At the optB88-vdW level, Ga-site Pb in In$_2$GaSe$_3$ (C2/m) (on 1 of 6 sublattice sites) (remark: doubtful: it includes the strain energy of another functional's geometry) shows an energy of substitution of 0.9 eV.
According to PBEsol, Pd-site Ni in Ba$_4$Pd$_3$ (I$\bar{4}$3d) (on 1 of 12 sublattice sites) has an energy of substitution of 1.5 eV.
According to r²SCAN, V$_4$Cr$_5$ (C2/m) has an average distance from Cr to its 8 nearest neighbors of 2.486 Å.
At the r²SCAN level, InGaSb$_2$ (P3m1) shows a lattice parameter a of 4.476 Å and a length of lattice vector c of 7.398 Å.
According to HSE06, Hg-site Ag in MgHgSi$_2$P$_4$ (I$\bar{4}$) (on 1 of 5 sublattice sites) has a theoretical largest energy gap near the Fermi level of 1.689 eV and a theoretical highest occupied to lowest unoccupied eigenvalue gap of 0.000 eV.
According to HSE06+D3, a sheet of Nb2W2O11 (R-3m) (2 layers) has an electron affinity χ of 6.4 eV.
According to HSE06, a neutral Mo interstitial in MoCoGe$_4$ (Pmc2$_1$) (periodic cell with 24 atoms) has a DOS near E$_F$ (about ±0.4 eV) of 0.264 states/eV per atom.
According to BEEF-vdW, cobalt monogermanide (100) (Pnma) (10.7 Å slab) has a DOS near E$_F$ (about ±0.2 eV) of 0.833 states/eV per atom, a spin polarization near E$_F$ of -25.96 % and a maximum site-projected spin moment of 1.246 Bohr magnetons.
At the r2SCAN+rVV10 level, Ir-site Ag in Ir$_2$Ni$_8$Zn (C2/m) (on 1 of 6 sublattice sites) shows a DOS near E$_F$ (about ±0.4 eV) of 1.017 states/eV per atom, a spin polarization near E$_F$ of -49.74 %, a total magnetization of the cell of 18.07 Bohr magnetons and a maximum site-projected spin moment of 0.743 Bohr magnetons.
At the r²SCAN level, LaSc$_2$Al$_3$ (110) (P4/mmm) (9.8 Å slab) shows an E$_{surf}$ of 1.1 J m-2.
According to r2SCAN+D3(BJ), Y$_2$Rh$_3$Sn$_5$ (Cmc2$_1$) has a DOS near E$_F$ (about ±0.4 eV) of 0.403 states/eV per atom.
At the r²SCAN level, a (001) surface slab of CeTeCl (around 8 Å in thickness) shows a work function of 5.3 eV.